Simulation summary

We ran RPBE on niobium trialuminide (I4/mmm) (D0₂₂ structure, uniform hydrostatic tensile loading) and found that its mean stress σ_m in hydrostatic tension at 12% mean normal strain is 20.0 GPa, its mean stress σ_m in hydrostatic tension at 14% mean normal strain is 20.5 GPa, its mean stress σ_m in hydrostatic tension at 16% mean normal strain is 20.5 GPa, its mean stress σ_m in hydrostatic tension at 18% mean normal strain is 20.2 GPa and its mean stress σ_m in hydrostatic tension at 20% mean normal strain is 19.7 GPa.